At the PBEsol with ACBN0's U's level, Li6MnCl8 (Fm-3m) shows a ⟨U_p⟩ (ACBN0, most electronegative anion) of 6.9 eV.

At the PBEsol with ACBN0's U's level, AgZn2InS4 (I-42m, no. 121) shows a ⟨U_p⟩ (ACBN0, most electronegative anion) of 3.1 eV.

According to PBEsol with ACBN0's U's, Mn4OF6 (P4_2/nmc, no. 137) has a ⟨U_p⟩ (ACBN0, most electronegative anion) of 10.40 eV.